Formula & System & Theory & Remark & BDE(0 K) [eV] \\
\hline
gas-phase dissociation Rh(CNMe) → Rh + CNMe & CNMe: methyl isocyanide & PBE0-D3(BJ)//ωB97X-D3(BJ) & not checked against measurements; a ground state's spin is unsure; an atom's spin-orbit lowering may be too small & 2.14 \\
unimolecular gas-phase decomposition of IrCl(PF3)2 to IrCl(PF3) + PF3 & - & r2SCAN-D4//ωB97X-D3(BJ) & not checked against measurements; includes a large, rough spin-orbit shift & 2.86 \\
gas-phase dissociation SnMe(OMe)2 → SnMe(OMe) + OCH3 & - & r2SCAN-D4//ωB97X-D3(BJ) & not checked against measurements & 1.82 \\
the gas-phase dissociation CHF=CF → CHF + CF & parent molecule: 1,2-difluorovinyl radical & ωB97M-V//ωB97X-D3(BJ) & not checked against measurements & 4.35 \\
gas-phase dissociation MgCl(NMe2) → MgCl + NMe2 & - & CCSD(T)//ωB97X-D3(BJ) & not checked against measurements & 2.94 \\
the gas-phase dissociation Sc(NH2)3 → Sc(NH2)2 + NH2 & - & ωB97M-V//ωB97X-D3(BJ) & not checked against measurements & 4.39 \\
the gas-phase dissociation SnH(NH2)3 → Sn(NH2)3 + H & - & PBE0-D3(BJ)//ωB97X-D3(BJ) & not checked against measurements & 2.81 \\
the gas-phase dissociation GaMe2(tBu) → GaMe2 + tBu & - & PBE0-D3(BJ)//ωB97X-D3(BJ) & not checked against measurements & 2.55 \\
gas-phase dissociation TaCl5(py) → TaCl4(py) + Cl & py: pyridine & ωB97M-V//ωB97X-D3(BJ) & not checked against measurements & 3.61 \\
gas-phase dissociation iBu → iPr + CH2 & parent molecule: isobutyl radical & PBE0-D3(BJ)//ωB97X-D3(BJ) & not checked against measurements & 4.01 \\
reaction SnCl2I(g) → SnCl2(g) + I(g) & - & r2SCAN-D4//ωB97X-D3(BJ) & not checked against measurements & 0.95 \\
gas-phase dissociation SiEt2Cl2 → SiEtCl2 + C2H5 & - & B2GP-PLYP-D3(BJ)//ωB97X-D3(BJ) & not checked against measurements & 3.73 \\
the gas-phase dissociation ZnMe(OPh) → Zn(OPh) + CH3 & - & r2SCAN-D4//ωB97X-D3(BJ) & not checked against measurements & 3.03 \\
Ni–Br bond in gas-phase NiBr & - & ωB97M-V//ωB97X-D3(BJ) & not checked against measurements; includes a large, rough spin-orbit shift & 3.45 \\
the gas-phase dissociation SiHI → SiH + I & - & CCSD(T)//ωB97X-D3(BJ) & not checked against measurements & 2.94 \\
reaction CoOF(g) → CoO(g) + F(g) & - & PBE0-D3(BJ)//ωB97X-D3(BJ) & not checked against measurements & 5.02 \\
gas-phase dissociation Al(tBu)Cl2 → Al(tBu)Cl + Cl & - & PBE0-D3(BJ)//ωB97X-D3(BJ) & not checked against measurements & 4.91 \\
gas-phase dissociation Sn(OEt) → Sn + OEt & - & CCSD(T)//ωB97X-D3(BJ) & not checked against measurements; an atom's spin-orbit lowering may be too small; a structure keeps a stray imaginary mode & 3.19 \\
the gas-phase dissociation Y(SH)3 → Y(SH)2 + SH & - & B2GP-PLYP-D3(BJ)//ωB97X-D3(BJ) & not checked against measurements & 4.03 \\
the gas-phase dissociation PtOBr → PtO + Br & - & B2GP-PLYP-D3(BJ)//ωB97X-D3(BJ) & not checked against measurements; a ground state's spin is unsure & 2.61 \\
gas-phase dissociation CuCp(thf) → Cu(thf) + Cp & thf: tetrahydrofuran & B2GP-PLYP-D3(BJ)//ωB97X-D3(BJ) & not checked against measurements & 3.23 \\
reaction GaClI2(g) → GaI2(g) + Cl(g) & - & ωB97M-V//ωB97X-D3(BJ) & not checked against measurements & 3.96 \\
gas-phase dissociation Sn(nBu)Cl2 → SnCl2 + nBu & - & ωB97M-V//ωB97X-D3(BJ) & not checked against measurements & 0.91 \\
reaction ReS2(g) → ReS(g) + S(g) & - & CCSD(T)//ωB97X-D3(BJ) & not checked against measurements; some of this molecule's thresholds have a large triples correction; a ground state's spin is unsure & 5.07 \\